Simulation summary

formula; case; theory; remark; thermochemical onset at 0 K [eV]
electron-induced loss of a singly charged chlorine cation from gas-phase ZnCl2(PH3) leaving neutral ZnCl(PH3) and 2 free electrons; -; r²SCAN-D4//ωB97X-D3(BJ); not checked against measurements; 17.53
gas-phase dissociative electron attachment e⁻ + EtSH → CH3CHSH⁻ + H; parent molecule: ethanethiol; r²SCAN-D4//ωB97X-D3(BJ); not checked against measurements; 3.34
gas-phase dissociative ionization e⁻ + nPrCOOH → CH3CH2CHC(O)OH + H⁺ + 2 e⁻; parent molecule: butyric acid; ωB97M-V//ωB97X-D3(BJ); -; 17.40
the gas-phase dissociative electron attachment e⁻ + TiMeF2 → TiMeF⁻ + F; -; r²SCAN-D4//ωB97X-D3(BJ); not checked against measurements; 5.91
gas-phase dissociative electron attachment e⁻ + dmp → (CH3)2NCH2CHCH2 + H⁻; parent molecule: 3-dimethylaminopropyl radical; r²SCAN-D4//ωB97X-D3(BJ); not checked against measurements; 0.92
ion-pair dissociation of gaseous CaS into Ca⁺ and S⁻ by electron impact; -; PBE0-D3(BJ)//ωB97X-D3(BJ); not checked against measurements; 7.49
gas-phase dissociative ionization e⁻ + Si(OMe) → Si⁺ + OCH3 + 2 e⁻; -; ωB97M-V//ωB97X-D3(BJ); not checked against measurements; 12.44
gas-phase dissociative electron attachment e⁻ + ZrCl2(OiPr) → ZrCl(OiPr) + Cl⁻; -; ωB97M-V//ωB97X-D3(BJ); "not checked against measurements; a ground state's spin is unsure"; 1.85
the gas-phase dissociative ionization e⁻ + SiCl3(NHtBu) → SiCl3 + NHtBu⁺ (rearranged) + 2 e⁻; -; r²SCAN-D4//ωB97X-D3(BJ); not checked against measurements; 9.16
the gas-phase dissociative ionization e⁻ + ZrF2(OH)2 → ZrF2(OH)⁺ + OH + 2 e⁻; -; CCSD(T)//ωB97X-D3(BJ); not checked against measurements; 12.90
the gas-phase ion-pair formation e⁻ + BCl(NH2) → BCl⁺ + NH2⁻ + e⁻; -; ωB97M-V//ωB97X-D3(BJ); not checked against measurements; 13.25
gas-phase electron–CHCl2I collision process yielding the CHClI⁺ fragment ion, a neutral Cl atom and 2 free electrons; -; B2GP-PLYP-D3(BJ)//ωB97X-D3(BJ); this method's mean absolute error is over its lab check's limit; 11.00
gas-phase dissociative ionization e⁻ + MeCpH → C6H7 (SMILES [CH2]C1=CC=CC1) + H⁺ + 2 e⁻; parent molecule: 1-methylcyclopentadiene; B2GP-PLYP-D3(BJ)//ωB97X-D3(BJ); "this method's mean absolute error is over its lab check's limit; spin-contaminated"; 17.06
the gas-phase dissociative ionization e⁻ + TaCl(NH2) → Ta(NH2)⁺ + Cl + 2 e⁻; -; r²SCAN-D4//ωB97X-D3(BJ); "not checked against measurements; a ground state's spin is unsure"; 11.89
electron-impact dissociative attachment of HfCl3(OH) gas forming HfCl2(OH) and Cl⁻; -; B2GP-PLYP-D3(BJ)//ωB97X-D3(BJ); not checked against measurements; 1.78
the gas-phase dissociative electron attachment e⁻ + HfCpF3 → HfF3 + Cp⁻; -; B2GP-PLYP-D3(BJ)//ωB97X-D3(BJ); not checked against measurements; 2.65